Computed values

r2SCAN+rVV10 shifted to the HSE06 gap gives K₂Sm₂PaSe₆ (C2/m) (remark: 4f levels left out) a calculated absorption onset relative to the band gap of 0.05 eV, an absorption threshold for vertical transitions at α = 10 μm⁻¹ of 4.27 eV, an α_dir(589 nm) of 1.4 per μm and a photovoltaic efficiency limit of a 0.5 μm film from direct optical transitions of 16.0 %. r2SCAN+rVV10 shifted to the HSE06 gap predicts that YPSe4 (P-1) has a calculated absorption onset relative to the band gap of 0.46 eV, an absorption threshold for vertical transitions at α = 10 μm⁻¹ of 3.17 eV, an α_dir(589 nm) of 0.49 per μm and a photovoltaic efficiency limit of a 0.5 μm film from direct optical transitions of 14.5 %. r2SCAN+rVV10 shifted to the HSE06 gap gives Na₂Pb₃USe₆ (C2/m) a calculated absorption onset relative to the band gap of 0.19 eV, an absorption threshold for vertical transitions at α = 10 μm⁻¹ of 3.09 eV, an α_dir(589 nm) of 0.00 per μm and a photovoltaic efficiency limit of a 0.5 μm film from direct optical transitions of 11.6 %. r2SCAN+rVV10 shifted to the HSE06 gap gives Ba₂SrAl₂As₄ (C2/m) a calculated absorption onset relative to the band gap of 0.44 eV, an absorption threshold for vertical transitions at α = 10 μm⁻¹ of 2.22 eV, an α_dir(589 nm) of 6.4 per μm and a photovoltaic efficiency limit of a 0.5 μm film from direct optical transitions of 17.3 %.